Calculated properties

DFT-LDA predicts that the (0001) surface plane of Mn3Co in P63/mmc (film thickness 7.8 Å) has a work function of 5.3 eV.
r2SCAN meta-GGA gives the (001) surface plane of MgIn4Ga4 in I4/mmm (film thickness 7.1 Å) (remark: doubtful: it includes the strain energy of another functional's geometry) a surface energy per unit area of 0.3 J m⁻².
MS-B86bl predicts that Sc5O2 in P-1 has a density of states N(E) averaged over approximately E_F ± 0.4 eV of 0.995 states/eV per atom.
SCAN predicts that the (11-20) surface of LaLuO3 in P3m1 (7.5 Å film) (remark: doubtful: it includes the strain energy of another functional's geometry) has a surface energy per unit area of 1.2 J m⁻².
r2SCAN meta-GGA gives the (100) surface plane of CaNiSi3 in I4mm (film thickness 4.0 Å) a surface energy per unit area of 1.1 J m⁻².
r2SCAN meta-GGA gives Ti3C2As in P63/mmc a density of states N(E) averaged over approximately E_F ± 0.4 eV of 0.417 states/eV per atom.
HSE06 hybrid DFT predicts that Te substituting for Si in ZnSiO3 in Ibam (1 in 8) (remark: doubtful: it includes the strain energy of another functional's geometry) has a substitution energy of 6.4 eV.
DFT (PBEsol) predicts that ordered In2Se0.25S0.75 in Cm has a K_0 of 42 GPa.
HSE06 hybrid DFT gives Mn2Pd3Ag6 in C2/m (remark: doubtful: it includes the strain energy of another functional's geometry) an E_f of -0.2 eV per atom.
DFT (PBEsol) gives As_P in Ni2PO5 in Fddd (sublattice concentration 1/4) (remark: doubtful) a substitution energy of 4.0 eV.
WC gives N_O (site 1 of 4) in MgNiP2O7 in C2 (sublattice concentration 1/21) a calculated gap between the highest occupied and lowest unoccupied levels of 0.188 eV.
r2SCAN meta-GGA predicts that the (100) surface of LaBi3 in I4/mmm (7.1 Å film) has a surface energy per unit area of 0.6 J m⁻².